Calculated properties

Within DFT-r2SCAN, aluminum-site antimony (SbAl) in sapphire (Al2O3) (net spin 0 μB at charge +2 and 1 μB at charge +1) (remark: one charge is never the lowest (negative U); such barriers missed their lab check, and real ones can be far lower) is found to have a Marcus barrier height for electron trapping at the defect with charge +2 of 0.44 eV, a hole capture barrier Eb (classical, CCD, initial charge state q = +1) of 0.57 eV and an Eb (Marcus), hole capture, q = +1 of 0.37 eV.
The vacancy–oxygen complex (VSi–OC) in 4H-SiC (on the hexagonal site of C and the quasi-cubic site of Si, net spin 2 μB at charge 0 and 1 μB at charge -1) was studied in DFT-r2SCAN (remark: such barriers missed their lab check, and real ones can be far lower), where its Marcus barrier height for electron trapping at the defect with charge 0 equals 0.41 eV, its hole capture barrier Eb (classical, CCD, initial charge state q = -1) equals 1.71 eV and its Eb (Marcus), hole capture, q = -1 equals 1.50 eV.
Within HISS, the chlorine–vacancy complex (Cl(i)–V(Si)) in diamond cubic Si in Fd-3m (net spin 0 μB at charge +1 and 1 μB at charge 0) (remark: may be a broken-symmetry spin state; other motions may carry the capture; such barriers missed their lab check, and real ones can be far lower) is found to have a Marcus barrier height for electron trapping at the defect with charge +1 of 0.07 eV and an Eb (Marcus), hole capture, q = 0 of 0.46 eV.
The vacancy–aluminum complex (VO–AlGa) in InGaZnO4 (indium gallium zinc oxide) in P2/m (with its cations ordered, on the O site with 2 Ga + 2 Zn neighbours at a mean 1.99 Å, net spin 1 μB at charge +1 and 0 μB at charge 0, in a metastable form at charge +1) was studied in DD-r2SCAN (remark: one charge is never the lowest (negative U); the pair isn't bound at some charges; such barriers missed their lab check, and real ones can be far lower), where its Marcus barrier height for electron trapping at the defect with charge +1 equals 0.00 eV, its hole capture barrier Eb (classical, CCD, initial charge state q = 0) equals 0.50 eV and its Eb (Marcus), hole capture, q = 0 equals 0.51 eV.
Within DFT-HSE06, Si on N's site next to a vacancy of N in beta-Si3N4 in P63/m (on the N site with 3 Si neighbours at a mean 1.73 Å and the N site with 3 Si neighbours at a mean 1.74 Å, net spin 0 μB at charge +2 and 1 μB at charge +1, in a metastable form at charge +2) (remark: such barriers missed their lab check, and real ones can be far lower) is found to have a Marcus barrier height for electron trapping at the defect with charge +2 of 2.50 eV, a hole capture barrier Eb (classical, CCD, initial charge state q = +1) of 0.06 eV and an Eb (Marcus), hole capture, q = +1 of 0.04 eV.
Within HISS, La on Hf's site next to a vacancy of O in monoclinic HfO2 in P21/c (on the O site with 3 Hf neighbours at a mean 2.08 Å, net spin 1 μB at charge +2 and 0 μB at charge +1) (remark: the host also self-traps holes; from an extrapolated curve; such barriers missed their lab check, and real ones can be far lower) is found to have an Eb (Marcus), hole capture, q = +1 of 0.12 eV.
Within DFT-r2SCAN, silicon-site nitrogen (NSi) in zinc-blende SiGe (an ordered alloy, net spin 0 μB at charge +1 and 1 μB at charge 0) (remark: such barriers missed their lab check, and real ones can be far lower) is found to have a Marcus barrier height for electron trapping at the defect with charge +1 of 1.59 eV, a hole capture barrier Eb (classical, CCD, initial charge state q = 0) of 0.32 eV and an Eb (Marcus), hole capture, q = 0 of 0.32 eV.
The hydrogen–tin complex (H(i)–Sn(Ge)) in diamond-cubic Ge (net spin 1 μB at charge 0 and 0 μB at charge -1) was studied in DFT-r2SCAN (remark: one charge is never the lowest (negative U); the carrier changes its orbital on the way; such barriers missed their lab check, and real ones can be far lower), where its Marcus barrier height for electron trapping at the defect with charge 0 equals 0.23 eV and its Eb (Marcus), hole capture, q = -1 equals 0.00 eV.
Within HISS, gallium-site sodium (NaGa) in alpha-GaN (net spin 2 μB at charge 0 and 1 μB at charge -1) (remark: such barriers missed their lab check, and real ones can be far lower) is found to have a Marcus barrier height for electron trapping at the defect with charge 0 of 1.55 eV and an Eb (Marcus), hole capture, q = -1 of 0.10 eV.
A vacancy of O in beta-Ga2O3 in C2/m (on the O site with 3 Ga neighbours at a mean 1.91 Å, net spin 1 μB at charge +1 and 0 μB at charge 0, in a metastable form at charge 0) was studied in DFT-HSE06 (remark: one charge is never the lowest (negative U); such barriers missed their lab check, and real ones can be far lower), where its Marcus barrier height for electron trapping at the defect with charge +1 equals 0.00 eV.
Within DFT-HSE06, gallium-site platinum (PtGa) in CuAu-I ordered InGaAs2 in P-4m2 (net spin 0 μB at charge +1 and 1 μB at charge 0) (remark: the spin is unsure; such barriers missed their lab check, and real ones can be far lower) is found to have a Marcus barrier height for electron trapping at the defect with charge +1 of 0.49 eV, a hole capture barrier Eb (classical, CCD, initial charge state q = 0) of 0.03 eV and an Eb (Marcus), hole capture, q = 0 of 0.02 eV.
Hafnium-site tungsten (WHf) in HfZrO4 (hafnium zirconium oxide) in Pc (net spin 2 μB at charge 0 and 3 μB at charge -1) was studied in DFT-HSE06 (remark: the host also self-traps holes; from an extrapolated curve; such barriers missed their lab check, and real ones can be far lower), where its Eb (Marcus), hole capture, q = -1 equals 2.19 eV.